When a shorted capacitor of monoclinic (P21/c) ZrO2 (001) between RuAl(110) electrodes (8 cation planes thick, clamped to the polar phase's lattice, twofold axis a along the polar phase's long axis, CsCl-type RuAl strained to fit the film, abrupt single-domain model) is calculated with r²SCAN+rVV10 (remark: not checked against measurements), the relative energy (same capacitor with a polar film = 0) is -31 meV per formula unit and the part of the energy relative to the polar capacitor that comes from the two interfaces and the field is -0.01 J/m².